Relaxed structures from a DFT study of one Mg atom on free-standing monolayer 1H-MoTe2 with O in place of one Te of the upper face

They can include metastable forms and reference structures, such as a clean host or a free molecule. Learned potentials proposed many of the starting structures, and made any amorphous part.

A slab (MgMo21OTe41), relaxed in r2SCAN+rVV10:
64
Lattice="15.928 3.0653 0 -10.6187 12.2614 0 0 0 18" pbc="T T F"
Te -0.002 0.003 6.495
Te 1.781 3.045 6.81
Te -1.781 3.051 6.809
Te 5.324 3.074 6.838
Te 12.403 3.089 6.811
Te 0.001 6.136 6.827
Te 10.607 6.146 6.838
Te -5.314 9.2 6.833
Te 5.306 9.181 6.833
Te -7.092 12.28 6.81
Te -0.001 12.272 6.834
Te 3.555 12.265 6.807
Te 7.054 12.264 6.808
Te 8.864 3.076 6.861
Te -3.542 6.131 6.854
Te 3.536 6.12 6.857
Te 7.079 6.134 6.864
Te -1.771 9.203 6.857
Te 1.775 9.205 6.852
Te 8.836 9.21 6.859
Te -3.547 12.271 6.856
Mo 1.596 0.92 8.504
Mo 14.333 3.991 8.503
Mo 5.304 13.486 8.494
Mo 5.279 1.045 8.627
Mo 0.002 4.066 8.597
Mo 3.542 4.051 8.629
Mo 10.656 4.117 8.628
Mo -1.76 7.143 8.64
Mo 1.762 7.148 8.641
Mo 12.384 7.127 8.627
Mo -5.315 7.168 8.644
Mo -7.107 10.235 8.606
Mo -3.559 10.223 8.644
Mo 0.008 10.241 8.642
Mo 3.574 10.234 8.619
Mo 7.035 10.237 8.623
Mo -1.761 13.288 8.645
Mo 1.793 13.306 8.608
Mo 7.082 4.086 8.655
Mo 5.302 7.155 8.652
Mo 8.851 7.162 8.653
O 0 0.005 9.559
Te -1.712 2.948 10.375
Te 1.711 2.939 10.375
Te 5.301 3.058 10.45
Te 8.889 3.076 10.433
Te 12.537 3.087 10.393
Te -3.535 6.112 10.426
Te 0.002 6.094 10.425
Te 3.522 6.102 10.432
Te 7.078 6.136 10.448
Te -5.347 9.219 10.429
Te -1.769 9.201 10.43
Te 1.792 9.218 10.422
Te 8.822 9.232 10.431
Te -7.22 12.278 10.389
Te -3.566 12.276 10.427
Te 0.031 12.289 10.43
Te 3.617 12.383 10.393
Te 6.99 12.388 10.391
Te 10.632 6.138 10.451
Te 5.301 9.21 10.45
Mg 5.256 15.017 11.505

A slab (MgMo21OTe41), relaxed in r2SCAN+rVV10:
64
Lattice="15.928 3.0653 0 -10.6187 12.2614 0 0 0 18" pbc="T T F"
Te 5.282 15.313 6.498
Te -1.807 3.035 6.809
Te 1.755 3.027 6.812
Te 5.297 3.056 6.838
Te 12.376 3.07 6.81
Te -0.022 6.116 6.828
Te 10.581 6.131 6.833
Te -5.338 9.182 6.829
Te 5.283 9.165 6.833
Te 7.026 12.247 6.81
Te -7.117 12.265 6.812
Te -0.022 12.255 6.835
Te 3.529 12.251 6.809
Te 8.839 3.059 6.859
Te -3.565 6.112 6.852
Te 3.512 6.102 6.858
Te 7.053 6.117 6.863
Te -1.794 9.185 6.856
Te 1.752 9.188 6.853
Te 8.812 9.193 6.857
Te -3.57 12.253 6.855
Mo 1.572 0.905 8.507
Mo 14.306 3.975 8.499
Mo 5.277 13.47 8.499
Mo 5.257 1.027 8.629
Mo -0.023 4.047 8.6
Mo 3.517 4.032 8.631
Mo 10.631 4.105 8.622
Mo -1.783 7.124 8.64
Mo 1.738 7.131 8.641
Mo 12.357 7.108 8.625
Mo -5.339 7.152 8.642
Mo -7.13 10.216 8.601
Mo -3.583 10.204 8.641
Mo -0.016 10.223 8.642
Mo 3.551 10.219 8.619
Mo 7.013 10.219 8.627
Mo -1.783 13.27 8.645
Mo 1.77 13.288 8.613
Mo 7.056 4.068 8.653
Mo 5.277 7.139 8.653
Mo 8.827 7.146 8.651
O 5.286 15.315 9.558
Te -1.734 2.927 10.38
Te 1.687 2.92 10.381
Te 8.866 3.061 10.43
Te 12.511 3.069 10.4
Te -3.56 6.094 10.424
Te -0.022 6.077 10.426
Te 3.498 6.084 10.432
Te 7.054 6.118 10.446
Te -5.372 9.202 10.427
Te -1.794 9.182 10.428
Te 1.77 9.202 10.422
Te 8.802 9.214 10.432
Te -7.24 12.26 10.381
Te -3.588 12.256 10.427
Te 0.005 12.27 10.432
Te 3.594 12.365 10.4
Te 6.967 12.368 10.382
Te 5.278 3.04 10.45
Te 10.606 6.121 10.451
Te 5.277 9.193 10.45
Mg 5.022 15.142 11.502

A slab (MgMo21OTe41), relaxed in r2SCAN+rVV10:
64
Lattice="15.928 3.0653 0 -10.6187 12.2614 0 0 0 18" pbc="T T F"
Mg 0.003 2.467 5.869
Te 5.308 15.296 8.088
Te -1.808 3.048 8.467
Te 1.808 3.042 8.47
Te 5.331 3.075 8.514
Te 8.86 3.071 8.529
Te 12.395 3.078 8.467
Te -3.558 6.127 8.518
Te 0.002 6.137 8.47
Te 3.551 6.12 8.526
Te 7.079 6.131 8.548
Te 10.598 6.146 8.517
Te -5.316 9.189 8.494
Te -1.775 9.194 8.518
Te 1.779 9.196 8.52
Te 5.308 9.177 8.518
Te 8.832 9.201 8.539
Te -7.087 12.267 8.465
Te -3.545 12.266 8.519
Te -0.004 12.258 8.49
Te 3.569 12.258 8.486
Te 7.037 12.258 8.492
Mo 1.581 0.911 10.144
Mo 14.349 3.982 10.143
Mo 0 4.053 10.223
Mo 5.302 13.5 10.197
Mo 5.28 1.037 10.294
Mo 3.552 4.061 10.315
Mo 7.089 4.079 10.334
Mo 10.654 4.107 10.301
Mo -1.767 7.131 10.297
Mo 1.765 7.133 10.303
Mo 5.3 7.15 10.335
Mo 12.375 7.134 10.312
Mo -5.319 7.167 10.318
Mo 8.848 7.158 10.338
Mo -7.106 10.224 10.262
Mo -3.561 10.215 10.304
Mo 0.005 10.229 10.303
Mo 3.564 10.224 10.305
Mo 7.042 10.232 10.314
Mo -1.757 13.28 10.309
Mo 1.788 13.29 10.258
O -0.001 0.005 11.106
Te -1.709 2.942 12.017
Te 1.705 2.934 12.018
Te 12.54 3.084 12.021
Te -7.223 12.281 12.022
Te 3.608 12.359 12.043
Te 6.994 12.371 12.048
Te 5.302 3.048 12.121
Te 8.895 3.061 12.107
Te -3.535 6.117 12.101
Te -0.003 6.065 12.071
Te 3.516 6.1 12.114
Te 7.077 6.127 12.131
Te 10.634 6.125 12.125
Te -5.352 9.223 12.096
Te -1.772 9.188 12.087
Te 1.777 9.2 12.092
Te 5.298 9.208 12.127
Te 8.828 9.229 12.117
Te -3.563 12.265 12.091
Te 0.037 12.279 12.091

A slab (MgMo21OTe41), relaxed in r2SCAN+rVV10:
64
Lattice="15.928 3.0653 0 -10.6187 12.2614 0 0 0 18" pbc="T T F"
Mg 3.17 14.098 5.872
Te 0.028 0.018 8.085
Te 1.795 3.035 8.488
Te -1.769 3.06 8.463
Te 5.327 3.078 8.515
Te 8.854 3.085 8.524
Te 12.391 3.114 8.468
Te -3.539 6.127 8.516
Te 0.01 6.132 8.491
Te 3.545 6.118 8.535
Te 7.08 6.135 8.544
Te 10.602 6.148 8.511
Te -5.303 9.198 8.486
Te -1.764 9.197 8.515
Te 1.783 9.187 8.516
Te 5.307 9.176 8.513
Te 8.84 9.208 8.526
Te 3.575 12.242 8.465
Te -7.09 12.293 8.483
Te -3.543 12.274 8.518
Te -0.006 12.264 8.469
Te 7.066 12.266 8.465
Mo 14.35 3.982 10.142
Mo 5.306 13.505 10.142
Mo 1.586 0.911 10.194
Mo 1.8 13.304 10.223
Mo 5.293 1.045 10.302
Mo 0.009 4.065 10.259
Mo 3.548 4.053 10.311
Mo 7.087 4.086 10.332
Mo 10.637 4.115 10.314
Mo -1.754 7.139 10.301
Mo 1.763 7.141 10.315
Mo 12.391 7.124 10.291
Mo -5.311 7.17 10.306
Mo 5.306 7.154 10.334
Mo 8.853 7.169 10.33
Mo -7.093 10.235 10.255
Mo -3.551 10.221 10.3
Mo 0.018 10.236 10.295
Mo 3.564 10.22 10.31
Mo 7.046 10.243 10.298
Mo -1.749 13.293 10.302
O 15.925 3.066 11.103
Te -1.713 2.935 12.019
Te 1.719 2.942 12.045
Te 12.536 3.079 12.016
Te -7.197 12.276 12.04
Te 3.617 12.38 12.016
Te 6.989 12.387 12.019
Te 5.306 3.055 12.124
Te 8.888 3.065 12.112
Te -3.53 6.113 12.088
Te -0.001 6.085 12.093
Te 3.523 6.101 12.113
Te 7.086 6.135 12.128
Te 10.639 6.138 12.119
Te -5.342 9.224 12.088
Te -1.761 9.202 12.084
Te 1.781 9.211 12.098
Te 5.308 9.217 12.122
Te 8.831 9.242 12.103
Te -3.546 12.27 12.089
Te 0.059 12.296 12.07

A slab (MgMo21OTe41), relaxed in r2SCAN+rVV10:
64
Lattice="15.928 3.0653 0 -10.6187 12.2614 0 0 0 18" pbc="T T F"
Te 5.07 15.209 6.929
Te 12.228 3.023 7.231
Te -3.41 12.144 7.24
Te 3.449 12.176 7.226
Te -1.809 2.995 7.326
Te 8.772 3.038 7.331
Te -0.004 6.137 7.342
Te 3.543 6.3 7.257
Te -5.253 9.123 7.329
Te -1.77 9.128 7.339
Te 1.734 9.198 7.341
Te -0.037 12.22 7.306
Te 1.772 3.179 7.369
Te -3.543 6.064 7.363
Te 7.044 6.136 7.375
Te 10.564 6.112 7.357
Te 5.318 9.232 7.35
Te 8.831 9.209 7.364
Te -6.983 12.165 7.386
Te 7.015 12.331 7.369
Te 5.245 3.021 7.455
Mo 14.029 3.893 8.995
Mo 5.045 13.372 9.008
Mo 10.543 4.029 9.123
Mo -0.089 4.13 9.144
Mo 12.37 7.071 9.138
Mo -0.034 10.202 9.133
Mo 3.51 10.231 9.125
Mo 7.055 10.263 9.144
Mo -1.779 13.249 9.134
Mo 1.742 13.253 9.06
Mg 0.885 0.942 9.234
Mo 3.344 1.893 9.18
Mo 7.078 4.085 9.165
Mo 3.482 4.478 9.171
Mo -5.295 7.115 9.158
Mo -1.767 7.116 9.15
Mo 1.781 7.18 9.155
Mo 5.274 7.199 9.161
Mo 8.81 7.165 9.158
Mo -6.981 10.088 9.15
Mo -3.495 10.179 9.153
Mo -4.985 13 9.166
O 4.891 15.096 9.993
Te 6.924 12.419 10.843
Te -1.777 2.865 10.872
Te 5.26 3.021 10.891
Te 12.349 3.005 10.899
Te -3.532 6.042 10.939
Te 10.585 6.085 10.925
Te 1.746 9.232 10.937
Te 8.82 9.223 10.948
Te 5.302 9.267 10.942
Te 0.023 12.256 10.909
Te 3.48 12.292 10.918
Te 8.818 3.031 10.952
Te 1.753 3.199 10.975
Te -0.01 6.133 10.959
Te 7.05 6.14 10.951
Te -5.253 9.123 10.981
Te -1.752 9.137 10.951
Te -6.974 12.144 10.955
Te 3.538 6.32 11.071
Te -3.372 12.146 11.063

A slab (MgMo21OTe41), relaxed in r2SCAN+rVV10:
64
Lattice="15.928 3.0653 0 -10.6187 12.2614 0 0 0 18" pbc="T T F"
Te 4.19 14.712 5.812
Mg 0.601 0.345 7.435
Te 12.562 3.12 8.539
Te 3.657 12.394 8.536
Te -1.734 2.953 8.579
Te 1.711 2.961 8.592
Te 5.328 3.076 8.584
Te 8.919 3.102 8.594
Te -3.531 6.115 8.592
Te 0.003 6.125 8.589
Te 3.542 6.109 8.596
Te 7.091 6.149 8.596
Te 10.638 6.139 8.599
Te -5.33 9.206 8.584
Te -1.762 9.215 8.583
Te 1.815 9.235 8.595
Te 5.301 9.219 8.599
Te 8.826 9.228 8.596
Te -7.198 12.265 8.583
Te -3.548 12.289 8.585
Te 0.051 12.302 8.582
Te 6.979 12.362 8.585
O 15.922 3.069 9.263
Mo 1.877 13.355 10.337
Mo 1.499 0.861 10.403
Mo 5.253 1.037 10.365
Mo 14.429 3.946 10.384
Mo -0.011 4.04 10.366
Mo 3.523 4.03 10.372
Mo -3.504 4.056 10.384
Mo 7.105 4.096 10.384
Mo 10.707 4.108 10.406
Mo -5.313 7.16 10.38
Mo -1.765 7.158 10.376
Mo 1.781 7.153 10.381
Mo 5.307 7.151 10.392
Mo 8.854 7.179 10.394
Mo -7.135 10.242 10.365
Mo -3.553 10.238 10.37
Mo 0.024 10.242 10.369
Mo 3.578 10.293 10.402
Mo 7.05 10.274 10.387
Mo -1.752 13.314 10.368
Mo 5.298 13.6 10.387
Te -3.555 12.289 12.149
Te 0.064 12.312 12.134
Te 1.708 2.946 12.153
Te -1.712 2.954 12.162
Te 5.309 3.06 12.166
Te 8.903 3.08 12.174
Te 12.556 3.089 12.166
Te -3.526 6.123 12.168
Te 0.003 6.111 12.159
Te 3.528 6.094 12.169
Te 7.089 6.137 12.185
Te 10.644 6.148 12.188
Te -5.336 9.222 12.158
Te -1.762 9.223 12.159
Te 1.792 9.229 12.166
Te 5.309 9.216 12.185
Te 8.833 9.241 12.18
Te -7.207 12.271 12.157
Te 3.622 12.4 12.171
Te 6.992 12.381 12.157

A slab (MgMo21OTe41), relaxed in r2SCAN+rVV10:
64
Lattice="15.928 3.0653 0 -10.6187 12.2614 0 0 0 18" pbc="T T F"
Te -10.443 12.061 6.662
Te -6.895 12.15 6.913
Te -1.899 3.304 6.959
Te -0.011 6.297 7.013
Te 7.143 12.138 7.042
Te 1.635 2.958 7.066
Te 5.258 3.045 7.098
Te 3.481 6.122 7.136
Te -3.568 6.17 7.123
Te -5.255 9.146 7.095
Te 10.565 6.039 7.219
Te 7.03 6.102 7.186
Te 8.845 9.127 7.166
Te 5.26 9.195 7.165
Te -1.757 9.256 7.155
Te 1.777 9.273 7.212
Te -3.487 12.287 7.184
Te 8.893 3.077 7.279
Te 0.039 12.36 7.255
Te 3.482 12.354 7.292
Te 12.805 3.308 7.844
Mo -0.44 1.681 8.54
Mo 1.919 0.665 8.678
Mo -0.144 4.335 8.813
Mo -7.043 10.185 8.841
Mo 5.529 13.315 8.815
Mo 3.45 4.02 8.868
Mo -5.311 7.158 8.936
Mo -1.764 7.175 8.919
Mo 1.713 7.152 8.936
Mo 12.261 7.22 8.939
Mo -3.566 10.211 8.939
Mo 7.071 10.188 8.932
Mo -5.389 13.255 8.891
Mo 6.961 4.035 8.962
Mo 5.242 7.141 8.953
Mo 8.809 7.116 8.989
Mo 3.575 10.247 9.007
Mo -0.033 10.259 8.998
Mo -1.779 13.282 9.049
Mo 10.537 4.129 9.171
Mo 1.656 13.252 9.215
O -10.417 12.198 9.671
Te 1.54 2.839 10.439
Mg 14.368 2.981 10.441
Te -1.84 2.953 10.556
Te 5.148 3.012 10.714
Te 3.454 6.047 10.699
Te 6.994 6.096 10.749
Te -3.541 6.164 10.743
Te -5.335 9.189 10.718
Te -1.814 9.191 10.748
Te 8.832 9.197 10.74
Te -7.134 12.174 10.7
Te -3.634 12.251 10.74
Te 7.136 12.27 10.698
Te 8.662 3.065 10.843
Te -0.039 6.164 10.767
Te 10.565 6.211 10.845
Te 1.766 9.202 10.752
Te 5.32 9.169 10.766
Te 3.703 12.343 10.797
Te -0.114 12.179 10.926
Te 11.907 2.954 11.338

A slab (MgMo21OTe41), relaxed in r2SCAN+rVV10:
64
Lattice="15.928 3.0653 0 -10.6187 12.2614 0 0 0 18" pbc="T T F"
Te -10.136 11.963 6.531
Te 11.905 2.963 6.883
Te 3.563 12.159 7.116
Te 7.199 12.064 7.178
Te -6.957 12.246 7.208
Te -0.094 12.194 7.239
Te 8.683 3.07 7.345
Te -5.256 9.134 7.293
Te 5.315 9.097 7.311
Te 8.885 9.109 7.343
Te 5.211 3.074 7.393
Te 3.483 6.063 7.421
Te 7.06 6.094 7.439
Te -0.032 6.189 7.379
Te 10.663 6.167 7.42
Te -1.792 9.185 7.36
Te 1.744 9.171 7.351
Te -3.567 12.259 7.36
Te 1.592 3.07 7.478
Te -3.488 6.08 7.488
Te -1.739 2.939 7.682
Mg 14.258 3.043 8.016
Mo 5.411 13.253 8.784
Mo 1.702 0.729 8.91
Mo 1.778 13.227 8.881
Mo -7.074 10.183 9.01
Mo 3.58 10.239 9.05
Mo 5.255 1.022 9.148
Mo 10.515 4.097 9.073
Mo 7.092 10.135 9.097
Mo -3.563 10.207 9.143
Mo -0.03 10.245 9.129
Mo -1.766 13.287 9.118
Mo 3.451 4.016 9.214
Mo 6.987 4.035 9.218
Mo 5.257 7.129 9.185
Mo 8.867 7.138 9.209
Mo -5.349 7.157 9.157
Mo -1.726 7.226 9.236
Mo 1.743 7.165 9.191
Mo -3.523 4.071 9.343
Mo -0.124 4.363 9.334
O 5.266 15.216 9.579
Mo -0.836 1.694 9.884
Te 12.734 3.232 10.471
Te 3.631 12.406 10.696
Te -7.216 12.186 10.844
Te 7.011 12.296 10.758
Te 0.109 12.351 10.845
Te 1.541 2.817 10.903
Te 8.854 3.038 10.943
Te -5.377 9.228 10.908
Te 5.284 9.222 10.914
Te 1.813 9.298 10.899
Te -3.56 12.273 10.92
Te 5.214 3.004 11.016
Te 10.579 6.038 11.014
Te 3.487 6.091 10.987
Te 7.037 6.115 10.981
Te -3.589 6.256 10.998
Te 8.819 9.201 10.97
Te -1.778 9.301 10.983
Te 0.031 6.349 11.124
Te -1.849 3.527 11.469

A slab (MgMo21OTe41), relaxed in r2SCAN+rVV10:
64
Lattice="15.928 3.0653 0 -10.6187 12.2614 0 0 0 18" pbc="T T F"
Te 5.043 15.193 5.56
Mg 15.879 3.058 8.187
Te -1.712 3.017 8.819
Te 1.706 2.974 8.832
Te 5.308 3.075 8.821
Te 8.898 3.099 8.835
Te -3.527 6.136 8.847
Te 0.01 6.134 8.84
Te 3.532 6.12 8.836
Te 7.089 6.154 8.829
Te 10.64 6.164 8.832
Te -5.325 9.228 8.84
Te -1.761 9.224 8.839
Te 1.8 9.244 8.841
Te 5.316 9.225 8.833
Te 8.836 9.246 8.842
Te -7.203 12.274 8.828
Te -3.558 12.291 8.837
Te 0.035 12.308 8.832
Te 7.035 12.365 8.824
Te 12.543 3.127 8.855
Te 3.639 12.391 8.851
Mo 1.478 0.867 10.582
Mo 5.249 1.042 10.616
Mo 3.514 4.045 10.616
Mo 14.445 4.039 10.626
Mo -3.501 4.068 10.633
Mo -0.002 4.063 10.632
Mo 7.093 4.104 10.618
Mo 10.691 4.131 10.625
Mo -5.31 7.177 10.634
Mo -1.758 7.169 10.631
Mo 1.78 7.175 10.626
Mo 5.311 7.163 10.624
Mo 8.856 7.186 10.628
Mo -3.546 10.245 10.627
Mo -7.123 10.255 10.631
Mo 0.019 10.26 10.626
Mo 3.585 10.289 10.627
Mo 7.055 10.288 10.632
Mo -1.757 13.314 10.621
Mo 1.824 13.339 10.623
Mo 5.373 13.585 10.626
O -0.004 0.018 11.659
Te 1.723 2.95 12.395
Te -1.724 2.996 12.44
Te 5.304 3.072 12.407
Te 8.895 3.1 12.406
Te 12.528 3.113 12.415
Te -3.525 6.135 12.419
Te 0.014 6.134 12.418
Te 3.533 6.109 12.408
Te 7.086 6.147 12.418
Te 10.64 6.156 12.422
Te -5.325 9.233 12.42
Te -1.759 9.229 12.418
Te 1.801 9.244 12.41
Te 5.309 9.224 12.419
Te 8.833 9.241 12.421
Te -7.213 12.3 12.399
Te -3.562 12.301 12.405
Te 0.035 12.312 12.413
Te 3.619 12.388 12.421
Te 7.011 12.367 12.434
